Simulation summary

Formula & System & Method & Remark & Result \\
\hline
near-interfacial V_O in an amorphous ZrO$_2$/SiO$_2$ bilayer, both layers amorphous & 3-coordinated site (all Zr) in amorphous ZrO$_2$, 4.0 Å away from interface 2 & r²SCAN & one site in one model; the same calculation in HSE06 missed its lab check & Fermi level above the amorphous ZrO$_2$ VBM at which charge states +1 and 0 have equal formation energy 2.78 eV \\
interstitial H near the interface of amorphous ZrO2 on amorphous Al2O3 & 0.3 Å into the amorphous Al2O3 from interface 2, bonded to 1 O at charge +1, bonded to 2 Zr at charge -1 & HISS & one site in one model; the same calculation in HSE06 missed its lab check & Fermi level above the amorphous ZrO$_2$ VBM at which charge states +1 and -1 have equal formation energy 4.13 eV \\